Computed values

At the MACE-MPA-0 (machine-learned potential) level, the hafnium vanadium carbide HfV2C2 (#71) shows a bulk modulus B of 201 GPa.
At the PBEsol level, the platinum nickel germanide Pt2NiGe (#69) (remark: doubtful: the average over energy may be far from the value at the Fermi level itself, and can even change the other way) shows an electronic DOS in a window of about ±0.4 eV centered on the Fermi energy of 0.509 states/eV per atom.
At the rev-vdW-DF2 level, the Fe-In compound Fe3In (#194) (↑↑ spin arrangement) shows a calculated bandgap of 0.00 eV.
According to PBEsol, the nickel zinc mercury germanide Ni8Zn5HgGe2 (#65) (biaxially strained by +2.4% in the (001) plane) has an electronic DOS in a window of about ±0.4 eV centered on the Fermi energy of 0.486 states/eV per atom, a strain-induced change in total energy of 5.088 meV atom⁻¹ and an average in-plane stress (tensile positive) of 3.621 GPa.
According to HSE06, TiNi3SiGe (P-6m2) (at 4 GPa) has a calculated bandgap of 0.00 eV.
At the PBEsol+DMFT level, the titanium manganese selenide TiMn2Se6 (#164) (under 2 GPa) shows a calculated bandgap of 0.00 eV.
At the SCAN+rVV10 level, the Co-Pt-Al compound Co3Pt2Al3 (#166) shows a net magnetic moment μ of 0.70 Bohr magnetons per atom.
According to SevenNet-l3i5 (machine-learned potential), the scandium rhodium germanide ScRhGe (#189) (ε_[11-20] = +0.8%, uniaxial) has a volume of 16.8 Å³/atom.
At the HSE06+BSE level, Li3AsO4 (P-43n) (+1.5% biaxial strain in the (001) plane) shows a ground-state direct-exciton binding energy of 1.053 eV, a power reflection coefficient at 589 nm of 7.860 % and an index of refraction n for 589 nm light of 1.779.
At the r²SCAN+rVV10 level, NbS2Se6Sn3 (#10) (ε_[001] = -0.5%, uniaxial) shows an electronic DOS in a window of about ±0.4 eV centered on the Fermi energy of 0.223 states/eV per atom, a strain-induced change in total energy of 0.224 meV atom⁻¹ and a uniaxial tensile stress (negative in compression) of -0.545 GPa.
According to r²SCAN, the Zr-Mn-Ni compound Zr8MnNi (#12) (ε_[010] = +0.75%, uniaxial) has an a-axis length of 11.31 Å, a b of 3.291 Å, a length of lattice vector c of 11.01 Å, a theoretical density of 6.838 g cm⁻³, a mean NN distance of 2.762 Å and a minimum distance from Mn to its nearest neighbors of 2.683 Å.
At the PBEsol level, the lead cadmium selenide Pb4CdSe5 (#139) (remark: without LO-TO splitting) shows a highest optical phonon frequency at Γ of 169 cm⁻¹.
At the LDA level, the Nb-Ru-Co-Al compound NbRuCoAl (#47) shows a calculated bandgap of 0.00 eV.
At the AM05 level, the hafnium zirconium nitride HfZr4N5 (#139) (remark: doubtful: it includes the strain energy of another functional's geometry) shows a ΔE_f of -1.84 eV per atom.
At the PBEsol level, the magnesium mercury sulfide MgHg2S3 (#9) shows a volume of 24.4 Å³/atom.
According to r²SCAN, spinel ZnGa2O4 (Fd-3m) (+1.5% biaxial strain in the (001) plane) has a strain-induced change in total energy of 3.415 meV atom⁻¹ and an average in-plane stress (tensile positive) of 3.524 GPa.
According to SevenNet-0 (machine-learned potential), the calcium rhodium aluminum oxide Ca2RhAlO6 (#12) has a G_H of 38.26 GPa, a polycrystalline Young's modulus (Hill) of 106.3 GPa, a Poisson's ratio ν_H in the Hill approximation of 0.389, a polycrystalline P-wave velocity of 6.801 km/s, a polycrystalline shear wave velocity of 2.897 km/s and a Debye temperature (elastic) of 436.4 K.
According to GFN1-xTB (tight binding), the niobium titanium molybdenum sulfide NbTiMoS6 (#156) (biaxially strained by +1% in the (0001) plane) (remark: doubtful: it relaxed to a cell whose proportions differ from the given one's by over 8%) has a volume of 17.0 Å³/atom.
According to LDA, the Ti-Ta-Nb compound TiTaNb3 (#42) (at the lattice parameters of TiTaW3) has an electronic DOS in a window of about ±0.2 eV centered on the Fermi energy of 1.498 states/eV per atom.
According to PET-MAD-S 1.6 (machine-learned potential), IrCu5 (R32) (-2.25% biaxial strain in the (10-10) plane, other dimensions held) has a strain-induced change in total energy of 15.80 meV atom⁻¹ and an average in-plane stress (tensile positive) of -9.843 GPa.
According to r²SCAN, the Ta-Ti-V-Ag compound Ta6TiV3Ag2 (#107) (remark: doubtful) has a ΔE_f of 0.19 eV per atom.
According to rev-vdW-DF2, the hafnium zirconium selenide HfZr2Se6 (#163) (remark: doubtful: the gap is so narrow that the bands may be inverted) has an orientationally averaged effective hole mass (harmonic average) of 0.280 m_e.
At the r²SCAN level, the aluminum oxide Al2O (#141) (at the lattice parameters of Sc2O) shows an electronic DOS in a window of about ±0.2 eV centered on the Fermi energy of 0.291 states/eV per atom.
At the LDA level, the cesium chromium telluride CsCrTe2 (#160) (under 0.5 GPa) shows a calculated bandgap of 0.46 eV.